{"formula": "Ru₅Co₃Al₈", "sg": "Pmmm, orthorhombic", "case": "+1.12% shear strain between [010] and [001]", "xc": "optB88-vdW", "density of electronic states g(E) within roughly 0.4 eV on either side of the Fermi level [states/eV per atom]": 0.592}
{"formula": "ordered YPt₄Ga₀.₅Al₀.₅", "sg": "Cmmm, orthorhombic", "case": "on the lattice of Y2Ni8GaAl", "xc": "PBEsol", "density of electronic states g(E) within roughly 0.4 eV on either side of the Fermi level [states/eV per atom]": 0.318}
{"formula": "NiPd", "sg": "P4mm, tetragonal", "xc": "RPBE", "density of electronic states g(E) within roughly 0.4 eV on either side of the Fermi level [states/eV per atom]": 1.402, "spin polarisation of the electronic states near the Fermi level [%]": -57.13, "max. atomic spin moment ms [μB]": 0.840}
{"formula": "HgCr2S4", "sg": "Fd-3m", "xc": "WC", "density of electronic states g(E) within roughly 0.4 eV on either side of the Fermi level [states/eV per atom]": 0.247, "spin polarisation of the electronic states near the Fermi level [%]": 88.24, "max. atomic spin moment ms [μB]": 2.687, "experiment": "ordered moment 2.71 μB (for Cr, 4.2 K)"}